Simulation summary

amorphous InGaZnO4 (cooled at 270 K/ps), Zn atom (bonded to 5 O at 1.99 to 2.20 Å), defect-free, quenched sample 7; LAK on r²SCAN geometries (remark: such values missed their lab check; a learned potential made the glass); nuclear quadrupole coupling constant C_Q of ⁶⁷Zn 22.9 MHz